monoclinic SrBiF5 [C2/c, monoclinic] by SOGGA => average electron effective mass 1.35 m_e
tetragonal Na2InAlS4 [I-4, tetragonal] by r2SCAN => average electron effective mass 0.34 m_e
Tl2ZrBr5I [I4mm] by PBEsol => average electron effective mass 1.13 m_e
trigonal KAgSnF6 [P312, trigonal] by PBEsol => average electron effective mass 0.67 m_e
Be2Zn4Se2Te3S [Cm] by r2SCAN => average electron effective mass 0.17 m_e
monoclinic MgHgZnSSe2 [Cc, monoclinic] by r2SCAN => average electron effective mass 0.15 m_e
orthorhombic Sr2Ag2AsPO8 [Amm2, orthorhombic] by AM05 => average electron effective mass 0.39 m_e
Ba2AlTaO6 [Fm-3m] by rSCAN => average electron effective mass 0.92 m_e
monoclinic Pb6SSe5 [C2/m, monoclinic] by TPSS (remark: doubtful) => average electron effective mass 0.13 m_e
rhombohedral InAl3As2Sb2 [R3m, rhombohedral] by r2SCAN+SOC => average electron effective mass 0.11 m_e
tetragonal NaHI2 [I4/mcm, tetragonal] by LDA => average electron effective mass 0.25 m_e
tetragonal Ba4SbTe2I [I4/mmm, tetragonal] by MS1 => average electron effective mass 0.37 m_e